First-principles data

Crystal	System	Method	Remark	Quadrupole coupling eQVzz/h of ²⁵Mg [MHz]
rock-salt magnesium oxide	Cu substituting for Mg, charge +1, spin 1, about Oh symmetry, nucleus: Mg with 6 O at 2.08 to 2.11 Å, 2.98 Å from the atom with the most spin, mean of 12 alike	r2SCAN on HSE06 geometries	the sign means little, as η is near 1	-1.00